DFT results

V5Mn4Os (space group P4/mmm) / GGA-PBEsol / total magnetic moment per atom 0.0 μ_B/atom
silver metagermanate (Ag2GeO3) (space group P2_12_12_1) / r²SCAN / total magnetic moment per atom 0.0 μ_B/atom
Mg3HgTe4 (space group R3m) / r2SCAN+rVV10 / total magnetic moment per atom 0.0 μ_B/atom
LiSc3Te4 (space group I4/mmm) / r²SCAN / total magnetic moment per atom 0.0 μ_B/atom
Mg2HgS3 (space group Fdd2) / DFT-LDA / total magnetic moment per atom 0.0 μ_B/atom
Ca4ZnO5 (space group I4) / r²SCAN / total magnetic moment per atom 0.0 μ_B/atom
ScMn6Si6 (space group P6/mmm) / r²SCAN / total magnetic moment per atom 0.0 μ_B/atom
Sm8Pd7PbSb16 (space group I-4m2) / r²SCAN (remark: 4f moments left out) / total magnetic moment per atom 0.0 μ_B/atom
ScMn2Ga5 (space group I4/mmm) / r²SCAN / total magnetic moment per atom 0.0 μ_B/atom
Sr7Pd24ZrO32 (space group Im-3) / r²SCAN / total magnetic moment per atom 0.0 μ_B/atom
Zr2V3Ni (space group P6_3/mmc) / r²SCAN / total magnetic moment per atom 0.0 μ_B/atom
Ra2CaOsO6 (space group Fm-3m) / r²SCAN / total magnetic moment per atom 0.0 μ_B/atom
NdNi2Si2 (space group I4/mmm) / r²SCAN (remark: 4f moments left out) / total magnetic moment per atom 0.0 μ_B/atom
diamond-cubic Ge (space group Fd-3m) / r2SCANh / total magnetic moment per atom 0.0 μ_B/atom
PbBi2S4 (space group R-3m) / r2SCAN+rVV10 / total magnetic moment per atom 0.0 μ_B/atom
Hf2Au (space group I4/mmm) / r²SCAN / total magnetic moment per atom 0.0 μ_B/atom
In5Bi3 (space group I4/mcm) / r²SCAN / total magnetic moment per atom 0.0 μ_B/atom
CeNi4Zn (space group P-6m2) / r2SCAN+rVV10 (remark: the magnetic order is undecided) / total magnetic moment per atom 0.0 μ_B/atom
thallium indium disulfide-III (space group P6_3/mmc) / HSE06+D3 / total magnetic moment per atom 0.0 μ_B/atom
TiMn2B4 (space group Immm) / GGA-PBEsol / total magnetic moment per atom 0.5 μ_B/atom
alpha-Hf2O(PO4)2 (space group C2/m) / r²SCAN / total magnetic moment per atom 0.0 μ_B/atom
CaV3O6 (space group P2_1/c) / r2SCAN+U / total magnetic moment per atom 0.5 μ_B/atom
Hf3CdN (space group Pm-3m) / r²SCAN / total magnetic moment per atom 0.0 μ_B/atom
Ca2MgZn (space group Cmcm) / r²SCAN / total magnetic moment per atom 0.0 μ_B/atom